Calculated properties

2H-MoS2 in P63/mmc, Gd substituting for Mo, 1 in 8; rVV10 (remark: doubtful); net spin magnetic moment per cell: 4.938 μ_B; highest spin moment of any atom: 6.764 μ_B
La2Pt2SbP in P3m1; PBEsol (remark: without LO-TO splitting); ω_max(Γ): 222 cm-1
Ca2Au3InGa4 in P-4m2; HSE06 (remark: doubtful: it includes the strain energy of another functional's geometry); E_form: -0.52 eV per atom
Y2Pt6P (0001) surface in R-3m, 5.7 Å slab; r2SCAN; avg. NN distance rNN: 2.464 Å; distance between the top and bottom atomic planes of the slab: 3.244 Å; shortest interatomic distance d_min: 2.336 Å
MoRu2Ni (100) surface in Imm2, 5.4 Å slab; PBEsol; E_surf: 3.08 J m-2
Sn6CGe5 in P1, P_Ge defect (site 5 of 5), 1 out of 10; LDA; substitution energy E_sub: 0.08 eV
CaLa4Te5 (100) surface in I4/mmm, 9.0 Å slab; r2SCAN; work function φ: 2.74 eV
Ag2Te2Se in C2/m, (100) surface, 3.5 Å film; r2SCAN; E_surf: 0.30 J m-2
Mg4Ag5Bi in P4/mmm; LDA; density of states within about 0.2 eV of the Fermi energy: 0.334 states/eV per atom
beta-molybdenum digermanide in I4/mmm, Er_Mo defect, 1 out of 9; r2SCAN; spin polarisation of the electronic states near the Fermi level: -17.48 %; net spin magnetic moment per cell: 3.208 μ_B; highest spin moment of any atom: 3.041 μ_B
Cd4SSe3 in C2/m, neutral Se vacancy (site 1 of 2), 32-atom cell, from the pure elements; PET-OMAD-S (machine-learned potential); formation energy: 1.70 eV
VWMoMn in F-43m, neutral Mo vacancy, 32-atom cell; SOGGA (remark: doubtful); net spin magnetic moment per cell: 0.227 μ_B; highest spin moment of any atom: 0.120 μ_B
braggite PdPt3S4, neutral V_S defect, cell size N_atoms = 32; r2SCAN; average outward displacement of the defect's nearest neighbors: -0.080 Å; largest host-atom relaxation distance: 0.224 Å
MnAu8Cu2 in C2/m; r2SCAN (remark: without LO-TO splitting); ω_max(Γ): 182 cm-1
Al12GeP7As2Sb2 in P1, intermediate pair configuration; SevenNet-0 (machine-learned potential); binding energy Eb of the defect pair (negative for attraction): -0.101 eV
Mg7Sn in I4/mmm, In substituting for Sn, 1 in 9; TPSS (remark: doubtful: it includes the strain energy of another functional's geometry); substitution energy E_sub: 0.27 eV
Hf6CN5 (100) surface in C2/m, 6.8 Å slab; PBEsol; E_surf: 1.57 J m-2
La2Rh2Pd (100) surface in P4/mbm, 11.0 Å slab; r2SCAN-L (remark: doubtful: it includes the strain energy of another functional's geometry); E_surf: 1.03 J m-2
InGaAl2N4 in P-42c, neutral V_Al defect (site 1 of 2), cell size N_atoms = 32; HLE17; net spin magnetic moment per cell: 2.994 μ_B; highest spin moment of any atom: 0.552 μ_B
ZrIr5 in P2/m; r2SCAN; Debye temperature from elastic constants: 404.1 K
CaPtSi (001) surface in P213, 6.3 Å slab; rMS-RPBEl; density of states within about 0.2 eV of the Fermi energy: 0.541 states/eV per atom
Sn3Ge7Si2 in C2, neutral V_Ge defect (site 6 of 6), cell size N_atoms = 36; PBEsol; density of states within about 0.4 eV of the Fermi energy: 0.230 states/eV per atom
MgPdAg4Au2 in Fmmm; PET-OMat-S (machine-learned potential); atomic volume: 17.4 Å³/atom
MoPtNi2 (100) surface in I4/mmm, 5.6 Å slab; PBEsol; work function φ: 4.88 eV
Ta3Ag2 (110) surface in I4/mmm, 7.1 Å slab; PBEsol; density of states within about 0.2 eV of the Fermi energy: 0.705 states/eV per atom
Mg2Zn5O7 in Immm, Cu substituting for Zn (site 2 of 3), 10% Cu; PBEsol; calculated widest gap in the density of states around EF: 0.468 eV; calculated E_LUMO − E_HOMO: 0.468 eV
BeCuSeTe in Cc; PBEsol; atomic volume: 20.6 Å³/atom
zinc-blende indium(III) phosphide, Se_In defect, 1 out of 16; MACE-MPA-0 (machine-learned potential); substitution energy E_sub: 2.12 eV
Sc6Sn2O, (0001) film, about 10 Å thick (on the ordered crystal's own axes), with Y for the outermost Sc; r2SCAN; work function φ: 3.38 eV
MnFe3PtPd in Pmm2, (110) surface, 6.4 Å film; PBEsol; magnetic moment: 2.12 μB/atom
ZrSe2Cl2 in C2/m, isolated sheet, 1 monolayer; LDA; E_vac − E_VBM: 6.09 eV
La2Cu2Ga (101) surface in P4/mbm, 7.0 Å slab; WC; density of states within about 0.2 eV of the Fermi energy: 0.800 states/eV per atom